Calculated properties

hexagonal SiC (P6₃mc), N on Si's site at the Si core of the Frank partial of vacancy type, 4H, 1/4[0001] Burgers vector, ⟨11-20⟩ line, (0001) fault, lowest core configuration found, one defect per 12.3 Å of dislocation line by HSE06 on r2SCAN geometries (remark: the same calculation in r2SCAN missed its lab check in Si; the core shifts or is rebuilt, so it depends on the defects' spacing) => dislocation binding energy for a Fermi level 0.59 eV above the valence band maximum, positive if attractive 5.55 eV, dislocation binding energy for a Fermi level 2.27 eV above the valence band maximum, positive if attractive 5.62 eV